r2SCAN predicts that theta-phase CuAl2, (101)[010] symmetric tilt GB, S on Cu site (substituting for Cu 1.4 Å from the boundary plane, one solute atom per 0.92 nm²) (remark: not checked against measurements; a lower structure of the clean boundary exists; the solute relaxes over 1 Å off that site) has a segregation energy relative to a substitutional site in bulk CuAl2 (negative = favorable segregation) of -0.53 eV.

r²SCAN+rVV10 predicts that one CO2 molecule in amorphous carbon-doped silicon oxide (SiCOH) with a methyl/Si molar ratio of unity (represented by Si22C22O33H66) (at one cell's lowest site, centred 2.42 Å from the nearest atom of the undisturbed glass, closest contact O to H 2.48 Å, at rest) (remark: the glass is a bond-switching model) has a highest harmonic eigenfrequency of the guest with the glass immobilised of 2410 cm-1, a 2nd highest harmonic vibrational wavenumber of the guest in the rigid glass of 1360 cm-1, an ω_harm of the guest (3rd highest mode, fixed host) of 640 cm-1, a 4th highest harmonic vibrational wavenumber of the guest in the rigid glass of 630 cm-1, a 5th highest harmonic vibrational wavenumber of the guest in the rigid glass of 120 cm-1 and a 6th highest harmonic vibrational wavenumber of the guest in the rigid glass of 90 cm-1.

HSE06 on r²SCAN geometries gives an O atom (neighbours Zn at 1.96 Å (which has 4 O), Zn at 1.98 Å (4 O), Zn at 1.98 Å (4 O), Zn at 2.13 Å (4 O); 2.45 Å from the defect) with the most spin in its sphere at interstitial H (charge 0; as H on metal; nearest metals Zn at 1.7 Å, Zn at 1.7 Å, Ga at 2.9 Å, Zn at 3.0 Å and Zn at 3.1 Å) in Ga-Zn-O in the amorphous phase (Ga:Zn at. ratio 1:5) (remark: a learned potential made the glass; the structure isn't a minimum in HSE06; this form is never the stable one in HSE06) a contact hyperfine parameter for O-17 of -42.0 MHz, a principal ¹⁷O HFCC (smallest in magnitude) of -5.0 MHz, a ¹⁷O hyperfine tensor eigenvalue of second-largest magnitude of -6.0 MHz and a ¹⁷O hyperfine tensor eigenvalue of greatest magnitude of -115 MHz.

LDA gives a perovskite (SrTiO3)_8 cell with Sc occupying 1 and Nb occupying 1 of the Ti positions (lowest arrangement found, stress-free, space group Cm, pseudocubic axes a ≤ b ≤ c) (remark: not checked against measurements; functionals give different space groups; the cell is polar, so this may be a frozen ferroelectric's response; omits the quantum motion that keeps real SrTiO3 non-polar; includes local shifts around the defects) a P_ion (formal charges) of 7.6 μC cm⁻².